Q: What does LDA give for fluorite-type PtSn2 (space group Fm-3m) (remark: without LO-TO splitting)?
A: The maximum zone-center phonon frequency (no LO-TO splitting) is 146 cm⁻¹.

Q: What does PET-MAD-S 1.6 (machine-learned potential) give for TaTi3Si4 (space group Pm) (remark: without LO-TO splitting)?
A: The maximum zone-center phonon frequency (no LO-TO splitting) is 460 cm⁻¹.

Q: What does PBE+D3(BJ) give for Hf₂ZrSe₆ (space group P-3m1, trigonal) (remark: without LO-TO splitting)?
A: The maximum zone-center phonon frequency (no LO-TO splitting) is 261 cm⁻¹.

Q: What does PET-OMAD-S (machine-learned potential) give for ordered Mg₀.₅Zn₀.₅Te (space group R3m, rhombohedral) (remark: without LO-TO splitting)?
A: The maximum zone-center phonon frequency (no LO-TO splitting) is 262 cm⁻¹.

Q: What does PBEsol give for NaGaSe₂ (space group I-42d, tetragonal) (remark: without LO-TO splitting)?
A: The maximum zone-center phonon frequency (no LO-TO splitting) is 254 cm⁻¹.

Task: estimate the PBEsol result for Ca2TiSnO6 (space group I4/m) (remark: without LO-TO splitting).
Answer: maximum zone-center phonon frequency (no LO-TO splitting) 797 cm⁻¹

Task: estimate the PW91 result for YGaN₂ (space group R-3m, rhombohedral) (remark: without LO-TO splitting).
Answer: maximum zone-center phonon frequency (no LO-TO splitting) 572 cm⁻¹

Q: What does PET-OMat-S (machine-learned potential) give for GaRu₃C (space group Pm-3m, cubic) (in the unit cell of ZrRu₃C) (remark: without LO-TO splitting)?
A: The maximum zone-center phonon frequency (no LO-TO splitting) is 443 cm⁻¹.